First-principles data

monoclinic CdMnSr2O2Se2 (space group Cm), on the lattice of Sr2MnZnO2Se2
functional: HSEsol
maximum spin magnetic moment on a single atom: 3.938 μB